Calculated properties

rhombohedral SnInS3 (R-3) by r2SCAN+rVV10 => atomic volume 23.6 Å³/atom